| Crystal | Case | Method | Remark | IR intensity per cell with the field normal to the surface [km/mol] |
|---|---|---|---|---|
| amorphous SiO<sub>2</sub> surface with 4.1 OH groups per nm² | band of the bend of OH bonded to Si (mixed with the Si-O stretch of OH bonded to Si; 3 modes per cell) at the reacting site after the step O-H* + O-HfBr3* → (O)2HfBr2* + HBr (earlier: HfBr4 binds at O-H and loses Br as HBr), cell covering 1.5 square nanometres | r2SCAN+rVV10 | not checked against measurements; one small patch, and a learned potential made the glass; the product may have lower forms; less sure, as it couples to atoms that were held | 83 |
| Ru(0001) surface with a (2×2) overlayer of O in hcp hollows at 0.25 ML coverage | band of the C-H stretch of CH bonded to two C and two Ru (one mode per cell) at the reacting site after the step RuCp2 → C10H9Ru* + H* (RuCp2 dissociates at a C-H bond of a ring), cell covering 1.0 square nanometres | r2SCAN+rVV10 | not checked against measurements; the product may have lower forms | 0.0 |